DFT results

KLa5Ti5O18 in R3
functional: r2SCAN
magnetic moment: 0.00 Bohr magnetons per atom

BaGa₂AsH₂ in Cm, No. 8
functional: G₀W₀@r2SCAN (with r2SCAN's spin-orbit coupling added)
minimum vertical band gap from one-shot GW with spin-orbit coupling: 1.24 eV
calculated energy of the minimum direct gap above E_g in G₀W₀ with SO coupling: 0.00 eV

SrS₅O₁₆ in P1, No. 1
functional: r2SCAN+rVV10
ρ_calc: 2.66 g/cm3
formation energy with respect to competing phases: 37 meV atom⁻¹
crystal binding energy relative to isolated atoms: 4.38 eV atom⁻¹

K₂Al₇ in P3̄m1, No. 164
functional: r2SCAN
enthalpy of formation: 0.14 eV atom⁻¹

Sr₃H₃I₂Br in Pmm2, No. 25
functional: r2SCAN+rVV10
magnetic moment: 0.00 Bohr magnetons per atom

NaAu₄Zn₂ in I4/mmm, No. 139
functional: PBE
mean atomic volume: 18.3 Å³/atom

ZrOSe in R3̄m, No. 166
functional: DD-r2SCANH with spin-orbit coupling
excess of the smallest direct bandgap over the fundamental bandgap at the DD-r2SCANH level: 0.25 eV

Cs2BiBr6 in Fm-3m
functional: r2SCAN+rVV10
mean atomic volume: 35.7 Å³/atom

LiBiPt₂O₄ in P4/nmm, No. 129
functional: r2SCAN
enthalpy of formation: -1.14 eV atom⁻¹

(NF4)(HF2) in I-4m2
functional: r2SCAN+D4
ρ_calc: 2.12 g/cm3
formation energy with respect to competing phases: 29 meV atom⁻¹

2H-LiTaS₂ in P6₃/mmc, No. 194
functional: r2SCAN
high-frequency dielectric constant: 10.89
frequency of the lowest Γ-point optical mode: 47 1/cm
highest zone-centre vibrational frequency including the LO shift: 465 1/cm

Cu2HgTeI2 in Cmc21
functional: r2SCAN+rVV10
enthalpy of formation: -0.17 eV atom⁻¹